Calculated properties

We ran RPBE//rev-vdW-DF2 on CH3CH(CH2)CH3* → CH3CH(CH)CH3* + H* on Al/Co-terminated CoAl(110) (remark: not checked against measurements) and found that its reaction energy with each species adsorbed separately is -0.39 eV.

We ran HSE06 on Hf0.75Zr0.25O2:Sc (Pca2₁, 6.25% cation-site substitution, 1.56% of O sites vacant for charge balance) (stress-free, one quasi-random Hf23Zr7Sc2O63 cell) (remark: not checked against measurements) and found that its VRH bulk modulus is 214 GPa and its shear modulus G (VRH) is 110 GPa.

We ran PBEsol ΔSCF on r²SCAN geometries on a Si substitutional on Hf complexed with a F interstitial in monoclinic HfO2 (charge -1, atom: F with 1 Si at 1.54 Å, part of the defect) (remark: such values missed their lab check, which had only other elements) and found that its F 1s BE shift referenced to the fluorine-on-oxygen defect with charge +1 is -0.75 eV.

When FeScB4 [Pbam, orthorhombic] (r2SCAN structure, axes c < a < b) is calculated with LAK, the ρ₀λ product along a (constant mean free path approximation) is 26.6 ×10⁻¹⁶ Ω m², the ρ₀λ product along b (constant mean free path approximation) is 23.8 ×10⁻¹⁶ Ω m², the ρ₀λ product along c (constant mean free path approximation) is 30.5 ×10⁻¹⁶ Ω m² and the resistivity-mean free path product ρλ in the constant-λ approximation (from the orientationally averaged conductivity) is 26.7 ×10⁻¹⁶ Ω m².

When gaseous Mo(C4H6)(CO)3 (name: (butadiene)tricarbonylmolybdenum) is calculated with binary-encounter-Bethe (BEB) theory on Hartree-Fock orbitals with an ωB97M-V threshold (remark: not checked against measurements; Hartree-Fock's electronic state may differ from DFT's), the total electron impact ionisation cross-section at 50 eV is 20.9 Å², the total electron impact ionisation cross-section at 70 eV is 22.5 Å², the total electron impact ionisation cross-section at 100 eV is 22.3 Å², the total electron impact ionisation cross-section at 200 eV is 18.3 Å², the total electron impact ionisation cross-section at 500 eV is 11.0 Å² and the total electron impact ionisation cross-section at 1000 eV is 6.75 Å².

When a Co substitutional on Al in AlIn3As4 [P-43m, cubic] (an ordered alloy) is calculated with r²SCAN+rVV10, the number of unpaired electrons in the -1 charge state is 3 and the Co local moment for q = -1 (PAW sphere) is 2.27 μB.

We ran transition-state theory on HSE06-D3(BJ)//r²SCAN+rVV10 on the reaction O-H* + SiH2(NEt2)2 → O-SiH2(NEt2)* + HNEt2 (SiH2(NEt2)2 = bis(diethylamino)silane) at a full inhibitor layer of (dimethylamino)trimethylsilane (bound by SiMe3(NMe2) + H* → SiC3H9* + C2H7N; 2.8 per nm²), less one molecule per cell, on a-SiO2 with an OH site density of 4.1 sites/nm² (1.45 nm² cell, gas at 10 Pa) (remark: not checked against measurements; one patch of a glass that a learned potential made; the slab has a lower form; with estimated vibrations) and found that its log10 of the site-normalised net rate (s⁻¹) at 150 °C, parallel reactions not considered is -2.6, its log10 of the site-normalised net rate (s⁻¹) at 250 °C, parallel reactions not considered is -2.8 and its log10 of the site-normalised net rate (s⁻¹) at 350 °C, parallel reactions not considered is -2.9.

When the gas-phase reaction SnF3(OH) → SnF2(OH) + F is calculated with CCSD(T)//PBE0-D3(BJ), the enthalpy of bond dissociation at 298 K is 457.7 kJ/mol.

When a surface Al atom (bonded to 4 N, and to Al of the adsorbate; 1.1 Å below the adsorbate-free surface's top heavy atom) beside reacted AlCl3 (split into AlCl2 (on Al and N) and Cl (on Al)) on bare AlN(10-10) (coverage 1.08 per nm²) is calculated with r²SCAN ΔSCF on r²SCAN+rVV10 geometries (remark: its lab check passed, but had no case like this; other products may be lower), the ΔEB(Al 2p3/2) relative to the substrate line is 0.29 eV, the ΔBE_initial(Al 2p3/2) vs. substrate peak is 0.24 eV and the final-state contribution to the Al 2p3/2 core-level shift relative to the substrate peak is 0.05 eV.

We ran PBEsol on Co on Ti's site in TiSi2 [Cmcm] (remark: not checked against measurements) and found that its formation energy relative to the most stable Co site in the extreme Ti-rich limit, where a native defect has zero formation energy is 2.94 eV, its formation energy relative to the most stable Co site in the extreme Si-rich limit, where a native defect has zero formation energy is 0.00 eV and its formation energy above that of the most favorable Co site, for chemical potentials at the middle of their allowed range is 1.05 eV.

We ran LAK on r²SCAN geometries on an O atom (bonded to 3 Ga at 1.84 to 2.00 Å) in amorphous In-Ga mixed oxide with a molar In-to-Ga ratio of 1:1 (defect-free, quenched sample 4) (remark: such values missed their lab check; a learned potential made the glass) and found that its oxygen-17 quadrupolar coupling C_Q is 3.75 MHz.

When gaseous Hf(OtBu)4 (name: tetrakis(tert-butoxo)hafnium) is calculated with ωB97X-D3(BJ), the center-to-ligand d_min(Hf–O) is 1.928 Å, the center-to-ligand d_max(Hf–O) is 1.944 Å, the smallest O–Hf–O valence angle is 108 ° and the largest ∠O–Hf–O is 110 °.

We ran r²SCAN+rVV10 on tetragonal-phase (P4mm) KNbO3(001) with LaO-terminated LaNiO3(001) top and bottom contacts shorted together (17 cation planes thick, ending in NbO2, cubic perovskite LaNiO3 strained to fit the film, abrupt single-domain model, planes counted from the interface that the polarization points away from) (remark: not checked against measurements) and found that its layer-averaged cation Bader charge (cation layer 1) is 2.80 e, its layer-averaged cation Bader charge (cation layer 2) is 0.83 e, its layer-averaged cation Bader charge (cation layer 3) is 2.85 e, its layer-averaged cation Bader charge (cation layer 4) is 0.83 e, its layer-averaged cation Bader charge (cation layer 5) is 2.85 e and its layer-averaged cation Bader charge (cation layer 6) is 0.83 e.

When the gas-phase dissociative electron attachment e⁻ + V(NEtMe) → V⁻ + NEtMe is calculated with CCSD(T)//ωB97X-D3(BJ) (remark: not checked against measurements), the thermodynamic threshold energy at 0 K is 2.61 eV.

When the gas-phase reaction [LuI3]2 → 2 LuI3 is calculated with CCSD(T)//PBE0-D3(BJ) (remark: not checked against measurements), the 298 K dissociation enthalpy is 210.1 kJ/mol.

When a C substitutional on O in rutile SnO2 is calculated with DD-RSH-CAM (remark: the host's gap may be too wide), the ε(4+/3+) − Ev is 3.00 eV and the Ec − ε(4+/3+) is 1.14 eV.

When an Ag substitutional on Ga in ZnGaInO4 [P2/m, monoclinic] (Ga and Zn ordered in rows, charge -2) is calculated with r²SCAN, the O Bader charge (one atom, 2.2 Å from the defect center) is -1.25 e, the mean QTAIM charge q(O) of 3 atoms 2.3 Å from the centre of the defect is -1.27 e, the O Bader charge (one atom, 2.6 Å from the defect center) is -1.30 e, the mean QTAIM charge q(Zn) of 2 atoms 3.1 Å from the centre of the defect is 1.35 e, the Ga Bader charge (one atom, 3.2 Å from the defect center) is 1.93 e and the mean QTAIM charge q(Zn) of 2 atoms 3.3 Å from the centre of the defect is 1.32 e.

We ran r²SCAN ΔSCF on HSE06 geometries on an O atom (bonded to 2 Si at 1.63 to 1.65 Å with an angle of 124°; 0.3 Å into the amorphous SiO2 from the interface) in a stack of SiO2 on 4H-SiC(1-100) (remark: atoms' shifts narrowly missed their lab check; one small model of the interface) and found that its oxygen 1s binding energy minus its average over the interior of the amorphous SiO2 layer is -0.64 eV.

We ran LAK on r²SCAN geometries on an O atom (bonded to 1 Ga and 2 Zn; 3.31 Å from the defect) at interstitial H (charge -1; as H on metal; nearest metals Zn at 1.6 Å, Zn at 2.0 Å, Zn at 2.5 Å, Zn at 2.7 Å and Zn at 3.1 Å) in non-crystalline In–Ga–Zn oxide with [In]:[Ga]:[Zn] = 1:1:4 (remark: such values missed their lab check; a learned potential made the glass; usually not the lowest form at this charge) and found that its oxygen-17 quadrupolar coupling C_Q is 3.99 MHz.

When brookite TiO2(100) (Pbca, free-standing slab, 10 cation layers) (indexed on a 9.2 × 5.4 × 5.1 Å cell, bare) is calculated with r²SCAN+rVV10 (remark: not checked against measurements), the eff. coordination no., cation layer 1 from the surface, avg. of both faces is 4.3, the eff. coordination no., cation layer 2 from the surface, avg. of both faces is 5.9, the eff. coordination no., cation layer 3 from the surface, avg. of both faces is 5.8, the eff. coordination no., cation layer 4 from the surface, avg. of both faces is 5.8 and the eff. coordination no., cation layer 5 from the surface, avg. of both faces is 5.8.

We ran PBE0-D3(BJ)//ωB97X-D3(BJ) on the gas-phase dissociation Zn(SMe) → Zn + SMe (remark: not checked against measurements) and found that its energy required to break the bond at T = 0 K is 1.02 eV.

We ran r²SCAN with HSE06 band edges on Cr on Hf's site in HfZrO4 [P-1] (an ordered alloy) (remark: less sure for a partly filled d or f shell; the host's gap may be too narrow; this method missed its lab check) and found that its ε(2+/+) − Ev is 0.92 eV, its Ec − ε(2+/+) is 4.46 eV, its ε(+/0) − Ev is 1.24 eV, its Ec − ε(+/0) is 4.13 eV, its ε(0/-) − Ev is 1.87 eV and its Ec − ε(0/-) is 3.51 eV.

We ran rev-vdW-DF2 on the reaction Ru(EtCp)2(g) + 5/2 (CH3)3CNH2(g) → Ru(s) + 43/4 C2H4(g) + 5/2 HCN(g) (remark: this method missed its lab check, putting depositions too far uphill) and found that its E_elec(products) − E_elec(reactants) is 12.72 eV, its free energy change of the reaction at 200 °C, 1 bar of each gas is 3.90 eV, its free energy change of the reaction at 300 °C, 1 bar of each gas is 2.27 eV and its free energy change of the reaction at 400 °C, 1 bar of each gas is 0.67 eV.

When a Fe interstitial in β-Ga2O3 is calculated with r²SCAN with HSE06 band edges (remark: a lower state may be missing; less sure for a partly filled d or f shell; an unsure finite-size correction; the host's gap may be too narrow), the ε(3+/2+) − Ev is 2.24 eV and the Ec − ε(3+/2+) is 1.95 eV.